Simulation summary

r2SCAN ΔSCF on HSE06 geometries predicts that the mean line of the regular Hf atoms inside the amorphous HfO2 in a stack of GaN(0001)–HfO$_{2}$ interface structure (remark: one small model of the interface) has a Hf 4f binding-energy shift from gaseous HfF$_{4}$, with the solid referenced to the VBM of GaN and the gas to the vacuum level of -10.08 eV.
unimolecular rate theory on r2SCAN-D4//PBE0-D3(BJ) gives gaseous Pt(CH3)2(cod) (10 Pa in 100 Pa of N2, cod: 1,5-cyclooctadiene) (remark: the same calculation in ωB97M-V missed its lab check on main-group rates; faster routes may be missing) a log10(k$_{max}$ / s⁻¹) for total one-step unimolecular decomposition at 100 °C, with k$_{max}$ an upper bound of -13.0, a log10(k$_{max}$ / s⁻¹) for total one-step unimolecular decomposition at 200 °C, with k$_{max}$ an upper bound of -6.0, a log10(k$_{max}$ / s⁻¹) for total one-step unimolecular decomposition at 300 °C, with k$_{max}$ an upper bound of -1.4, a log10(k$_{max}$ / s⁻¹) for total one-step unimolecular decomposition at 400 °C, with k$_{max}$ an upper bound of 1.7 and a lower bound on the temperature at which the total one-step unimolecular decomposition rate reaches 0.01 s⁻¹ of 285 °C.
LAK on r2SCAN geometries gives a Ga atom (bonded to 4 O at 1.82 to 1.88 Å) in non-crystalline In–Ga–Zn oxide with [In]:[Ga]:[Zn] = 1:1:2 (defect-free, quenched sample 4) (remark: such values missed their lab check; a learned potential made the glass) a C_Q(⁷¹Ga) of -14.3 MHz.
HSE06-D3(BJ)//r2SCAN+rVV10 gives an inhibitor layer of FC6H4NH2 (bound by FC6H4NH2 + OH* → C6H5NF* + H2O) on a-SiO$_{2}$ with an OH site density of 4.1 sites/nm² (1.45 nm² cell) (remark: r2SCAN+rVV10 missed its lab check on layers' densities and losses; one patch of a glass that a learned potential made; the full layer is unfavourable at 200 °C and 100 Pa; the slab has a lower form; this layer may not form) a saturation density of molecules, until sites are exhausted or further molecules bind over 0.6 eV more weakly than the first of 3.4 molecules per nm².
HSE06 + one-dimensional multiphonon theory gives a substitutional Cu impurity at the Ga site ($\mathrm{Cu_{Ga}}$) in β-gallium sesquioxide (on the Ga site with 6 O neighbours at a mean 2.00 Å, net spin 2 μB at charge 0 and 1 μB at charge -1) (remark: the host also self-traps holes; other routes probably dominate; such values missed their lab check badly, and real capture can be far faster) a direct nonradiative multiphonon hole capture cross section at T = 300 K, initial charge state -1 of 1.8e-17 cm², a direct nonradiative multiphonon hole capture cross section at T = 150 K, initial charge state -1 of 1.1e-17 cm², a direct nonradiative multiphonon hole capture cross section at T = 450 K, initial charge state -1 of 4.4e-17 cm², a direct multiphonon rate coefficient for hole capture at T = 300 K into the defect with initial charge q = -1 of 1.1e-10 cm³/s and a local Arrhenius activation energy of the cross-section for capturing a hole at charge -1, near 300 K of 0.04 eV.
r2SCAN+rVV10//rev-vdW-DF2 predicts that the reaction CH2C* → CH2* + C* on Mo/Si-terminated tetragonal MoSi2(110) (remark: not checked against measurements) has a reaction energy relative to isolated adsorbed species, without coadsorbate interactions of 0.34 eV.
r2SCAN-D4//ωB97X-D3(BJ) gives the electron-induced heterolytic cleavage OsOCl$_{4}$ → OsOCl$_{3}$⁺ + Cl⁻ in the gas phase (remark: not checked against measurements) a 0 K thermochemical threshold energy of 7.80 eV.
r2SCAN+rVV10 gives the etch step *WO2Cl + *Cl → WO2Cl2(g) (the W is an adatom, and takes Cl from the terrace) on Cl-covered W(110) (5.3 Cl atoms per nm² on the terrace) (1.13 nm² cell) a W-Cl separation at the saddle point (bond formed in the reaction) of 2.62 Å, a W-Cl distance at the transition state, a bond that the reaction breaks, shorter of two of 2.99 Å, a W-Cl distance at the transition state, a bond that the reaction breaks, longer of two of 3.55 Å and a lower bound on the imaginary frequency of the first-order saddle point of 64 cm⁻¹.
B2GP-PLYP-D3(BJ)//ωB97X-D3(BJ) gives the gas-phase ion-pair formation e⁻ + Hdmpd → CH3CCHC(CH2)CH3⁺ (rearranged) + CH3⁻ + e⁻ (parent molecule: 2,4-dimethyl-1,3-pentadiene) (remark: not checked against measurements) a 0 K thermochemical threshold energy of 9.97 eV.
r2SCAN + transition-state theory predicts that hydrogen interstitial defect in a-Ga-Zn-O, Ga/Zn = 1/1 (162-atom sample no. 6) (remark: a learned potential made the glass; the activation energy is too high, to judge by measurements) has a common logarithm of the defect's effective diffusion coefficient in cm² s⁻¹, 100 °C, E$_{F}$ = E$_{C}$, trapping at charge -1 included of -17.0, a common logarithm of the defect's effective diffusion coefficient in cm² s⁻¹, 200 °C, E$_{F}$ = E$_{C}$, trapping at charge -1 included of -13.8, a common logarithm of the defect's effective diffusion coefficient in cm² s⁻¹, 300 °C, E$_{F}$ = E$_{C}$, trapping at charge -1 included of -11.8 and a common logarithm of the defect's effective diffusion coefficient in cm² s⁻¹, 400 °C, E$_{F}$ = E$_{C}$, trapping at charge -1 included of -10.3.
r2SCAN+rVV10//rev-vdW-DF2 predicts that the reaction CH2C(CH)O* → CHC(CH)O* + H* on Ru(10-15) (remark: the same calculation in rev-vdW-DF2 missed its lab check) has an E$_{a}$ from the adsorbed reactant of 0.77 eV.
HSE06 on r2SCAN+rVV10 geometries predicts that a substrate-free Hf$_{0.5}$Zr$_{0.5}$O$_{2}$ film with a thickness of 6 cation layers, cut parallel to the (001) plane of the polar Pca21 crystal (polar axis c, Hf and Zr in alternate planes, with 1 NH3 taken up on each face per 26 Å² cell, faces named by its polarization as cut) (remark: not checked against measurements; the film left that phase as it relaxed, and what it became depends on the search; sensitive to the arrangement of H; the k-mesh can miss a band edge) has an ionisation energy of the positively polarised face of 6.12 eV, an ionisation energy at the polarisation's negative face of 6.11 eV, an E$_{ea}$ (positively polarised face) of 1.16 eV, an electron affinity χ of the negatively poled surface of 1.15 eV and a theoretical electronic band gap (counting any surface states) of 4.96 eV.
r2SCAN with a full core hole predicts that an O atom (neighbours Ga at 1.97 Å (which has 5 O), Zn at 2.06 Å (5 O), In at 2.11 Å (5 O), In at 2.24 Å (6 O); 2.59 Å from the defect) at an O vacancy (charge 0; the missing O was bonded to 3 In and 1 Zn; nearest metals In at 1.5 Å, Zn at 1.8 Å, In at 2.3 Å, In at 2.9 Å and Zn at 3.3 Å) in non-crystalline In–Ga–Zn oxide with [In]:[Ga]:[Zn] = 5:1:6 (1 eV broadening, energy scale calibrated to ZnO's measured peak) (remark: such values missed their lab check; a learned potential made the glass) has a rising-edge energy at 0.25 Mb in the O K-edge absorption spectrum of 531.72 eV, a center of mass of the O K-edge XAS spectrum between 528 and 548 eV of 538.53 eV, an oxygen K-edge absorption peak energy (1st of 2 peaks) of 534.6 eV and a hν at the 2nd of 2 O K-edge absorption maxima of 544.0 eV.
RPBE predicts that hydrogen interstitial impurity at the Σ3 (111)[1-10] symmetric tilt grain boundary of CsCl-type RhAl (one solute atom per 0.61 nm²) (remark: not checked against measurements; the fracture surfaces are metastable) has an effect of solute on work of separation, per solute atom, Rice-Wang (positive = cohesion-enhancing, negative = embrittling), ground-state solute site on either fracture surface of -1.12 eV.
r2SCAN-D4//ωB97X-D3(BJ) gives electron-impact dissociative attachment of IrOBr$_{4}$ gas forming IrOBr$_{3}$ and Br⁻ (remark: not checked against measurements) a 0 K thermochemical threshold energy of -2.07 eV.
transition-state theory on optB88-vdW//r2SCAN+rVV10 predicts that the reaction O-H* + butanal → O-(butanal·H)* on OH- and NH-terminated β-Si$_{3}$N$_{4}$(0001) (6.0 OH/nm², 6.0 NH/nm²) (1.50 nm² cell, gas at 10 Pa) (remark: r2SCAN+rVV10 missed its lab check on sticking probabilities; an unconfirmed saddle; the slab has a lower form; with estimated vibrations) has an Arrhenius activation energy at 250 °C, relative to the adsorbed state of 0.86 eV, a log10(k/s⁻¹) from the adsorbed state at 250 °C of 2.8, a base-10 logarithm of the reverse rate coefficient in s⁻¹ at 250 °C of 5.1 and a log10 of the site-normalized forward reaction rate in s⁻¹ at 250 °C, treating the reaction as irreversible of -2.5.
ωB97M-V//ωB97X-D3(BJ) predicts that the reactant complex of the gas-phase reaction HfCpCl3 + C6H5OH → Hf(OC6H5)CpCl2 + HCl (singlet; second reactant: a molecular model of a phenolic hydroxyl; surface modeled: an oxidised carbon mask, or a resist) (remark: not checked against measurements) has a H$_{rel}$ (298 K, separated reactants as zero) of -39.3 kJ mol⁻¹.
PBEsol ΔSCF on r2SCAN+rVV10 geometries gives a C atom (bonded to O and Fe; the higher in binding energy of 2 such; one of 2 alike) of gaseous pentacarbonyliron (Fe(CO)5) (isolated molecule) a C 1s ionization potential (IP, relative to vacuum, aligned to one experimental line) of 294.23 eV and a C 1s binding energy shift relative to C bonded to 4 H in gas-phase CH$_{4}$ of 3.39 eV.
transition-state theory on r2SCAN+rVV10 predicts that tricarbonyl(trimethylenemethane)ruthenium adsorbed on a full inhibitor layer of butanethiol (bound by BuSH → C4H9S* + ½ H2; 6.1 per nm²), less one molecule per cell, on bare Co(0001) (1.47 nm² cell, gas at 10 Pa) (remark: not checked against measurements; with estimated vibrations) has a log10 of the fractional coverage of physisorbed or chemisorbed intact molecules in equilibrium with the gas at 250 °C, not counting reactions of -9.8.
DFT (r2SCAN) gives O vacancy in the vicinity of the a-InGa$_{3}$Zn$_{2}$O$_{8}$/a-Al$_{2}$O$_{3}$ interface (0.7 Å into the amorphous Al2O3 from interface 1, at a site bonded to 3 Al) (remark: one site in one model; one charge is only metastable; a lower structure may be missing; the same calculation in HSE06 missed its lab check) a defect level (+2/+1) above E$_{V}$ of a-InGa$_{3}$Zn$_{2}$O$_{8}$ of 3.58 eV and a defect level (+2/0) above E$_{V}$ of a-InGa$_{3}$Zn$_{2}$O$_{8}$ of 3.06 eV.
scalar-relativistic MP2 gives an isolated neutral Y–Ag atom pair (lowest electronic state found, relative to the separate atoms) (remark: not checked against measurements) an interaction energy ΔE$_{int}$ at 1.5 Å of 21.95 eV, an interaction energy ΔE$_{int}$ at 1.6 Å of 14.11 eV, an interaction energy ΔE$_{int}$ at 1.8 Å of 5.467 eV, an interaction energy ΔE$_{int}$ at 2 Å of 1.358 eV, an interaction energy ΔE$_{int}$ at 2.2 Å of -0.616 eV and an interaction energy ΔE$_{int}$ at 2.4 Å of -1.520 eV.
DFT (r2SCAN) predicts that bare, flat fcc Ir(332) surface (primitive surface cell) has a change in the topmost interlayer distance, relative to its unrelaxed value of -11.6 %.
RPBE predicts that an extra Al atom adsorbed on the terminating Al layer of CsCl-type ScAl(100) (ideal cut, lowest-energy termination) (remark: not checked against measurements) has an effective formation energy (stoichiometric bulk reference, 300 °C) of 0.97 eV.
r2SCAN with spin–orbit coupling gives L12 Pt3Zn in Pm-3m (r2SCAN structure) a ballistic conductance per unit area across the (001) plane of 0.994 ×10¹⁵ S/m², a ballistic conductance per unit area across the (110) plane of 1.01 ×10¹⁵ S/m² and a ballistic conductance per unit area across the (111) plane of 1.03 ×10¹⁵ S/m².